Simulation summary

- diamond cubic Si, molybdenum in an interstitial position, spin state with total moment 1 μB for defect charge +1 and 0 μB for defect charge 0: HISS (remark: from an extrapolated curve; such barriers missed their lab check, and real ones can be far lower) classical hole-capture energy barrier from the crossing of the configuration-coordinate curves, initial charge 0 0.57 eV
- alpha-Al2O3 in R-3c, Sb on Al's site, net spin 1 μB at charge -3 and 0 μB at charge -4, in a metastable form at charge -3: HISS (remark: one charge is never the lowest (negative U); an unsure charge correction; the carrier changes its orbital on the way; such barriers missed their lab check, and real ones can be far lower) classical barrier for electron capture at charge state -3 (configuration-coordinate diagram) 0.00 eV, Marcus barrier for electron capture in charge state -3 0.00 eV